Computed values

MgCd3STe3 [P3m1], (11-20) surface, 8.9 Å film | HSE06 | mean NN distance: 2.652 Å | slab thickness d between the centres of the outermost atoms: 7.519 Å | minimum distance between any two atoms: 2.387 Å
Sr2CaWN4 [No. 31], tantalum-on-tungsten substitution, 1 of 4 replaced | GGA-PBEsol (remark: doubtful) | net μ_spin per cell: 0.417 μ_B | highest spin moment of any atom: 0.118 μ_B